[r²SCAN+rVV10] TiMo2 in Fmmm, (010) surface, 4.6 Å film: work function = 4.61 eV
[DFT-LDA] (010)-oriented orthorhombic PdSi surface, 6.9 Å film: work function = 4.91 eV
[r²SCAN] (11-20)-oriented trigonal CoPdNi surface in #156, 7.8 Å film: work function = 4.43 eV
[GGA-PBEsol] TaTiSi2, (010) film, about 10 Å thick (on the ordered crystal's own axes), with Nb for the outermost Ta: work function = 4.09 eV
[GGA-PBEsol] (100)-oriented tetragonal LiMgAs surface in #129, 11.8 Å film: work function = 3.68 eV
[r²SCAN] (11-20)-oriented hexagonal Ta2AsP surface in #187, 10.0 Å film: work function = 4.35 eV
[GGA-PBEsol] B2 CoAl in Pm-3m, (110) surface, 6.0 Å film: work function = 4.90 eV
[GGA-PBE] rhombohedral Sb in R-3m, (0001) surface, 14.7 Å film: work function = 4.01 eV; vs observed: Sb (R-3m): work function = 4.55 eV (polycrystal, preferred literature value)
[GGA-PBE] Ga in Cmce, (010) surface, 3.9 Å film: work function = 4.04 eV; vs observed: Ga (orthorhombic, Cmce): work function = 4.2 eV
[DFT-LDA] (10-10)-oriented NiAs-type SnCu surface, 3.6 Å film: work function = 4.60 eV
[r²SCAN] WSi2, (001) film, about 12 Å thick, with As for the outermost Si: work function = 5.01 eV
[r²SCAN] (100)-oriented orthorhombic HfZrN surface in #31, 4.9 Å film: work function = 3.44 eV
[SCAN] (100)-oriented orthorhombic PtPdGeSi surface in #31, 5.4 Å film: work function = 4.79 eV
[DFT-LDA] AgInSn in P3m1, (11-20) surface, 6.7 Å film: work function = 4.13 eV
[GGA-PBE] Co, (0001) film, about 12 Å thick, with Rh for the outermost Co: work function = 5.21 eV
[DFT-LDA] monoclinic MnPSe3 in #12, sheet, 2 layers: work function = 4.85 eV
[GGA-PBEsol] (110)-oriented cubic Li3Cd surface in #225, 4.7 Å film: work function = 3.08 eV
[GGA-PBEsol] hcp Mg in P63/mmc, (10-10) surface, 5.5 Å film: work function = 3.77 eV; vs observed: Mg (P63/mmc): work function = 3.6 eV (thermionic or photoelectric)
[GGA-PBEsol] (10-10)-oriented trigonal TiMoN2 surface in #164, 7.4 Å film: work function = 4.32 eV
[GGA-PBE] WMoSi4, (100) film, about 8 Å thick ({001} on the underlying tetragonal axes): work function = 4.47 eV
[GGA-PBE] (100)-oriented orthorhombic NbMoAs2 surface in #44, 10.0 Å film: work function = 4.32 eV
[GGA-PBEsol] (001)-oriented MnP-type CrP surface, 8.8 Å film (remark: doubtful): work function = 4.90 eV
[PW91] (110)-oriented CsCl-type LiAg surface in #221, 8.9 Å film: work function = 3.41 eV
[DFT-LDA] monoclinic NbWTe4 in #8, sheet, 2 layers: work function = 5.20 eV
[revPBE] AuSb2 in Pa-3, (001) surface, 6.8 Å film: work function = 4.29 eV
[GGA-PBEsol] (100)-oriented tetragonal SrPd2Ge2 surface in #139, 6.5 Å film: work function = 3.70 eV
[revPBE] (001)-oriented monoclinic TiGeSi surface in #15, 8.6 Å film: work function = 3.49 eV
[GGA-PBEsol] (100)-oriented orthorhombic AuCu surface in #59, 8.4 Å film: work function = 4.83 eV
[GGA-PBEsol] C, B substituting for C in a sheet, under +2% of biaxial strain in its plane, 12.5% B (remark: doubtful): work function = 5.61 eV
[GGA-PBE] (11-20)-oriented rhombohedral CaMg surface in #166, 14.8 Å film: work function = 2.73 eV
[GGA-PBEsol] (001)-oriented C54-TiSi2 surface, 8.6 Å film: work function = 3.74 eV; vs observed: TiSi2 (Fddd): work function = 4 eV (approximate mid-value of reported values)
[GGA-PBE] (10-10)-oriented h-ZrRuP surface, 22.2 Å film: work function = 3.55 eV